ordered Mg0.2Cd0.4Zn0.4O (space group R3m), -1% biaxial strain in the (10-10) plane
functional: HSE06
remark: without LO-TO splitting
highest phonon wavenumber at q = 0 (without LO–TO splitting): 642 cm^-1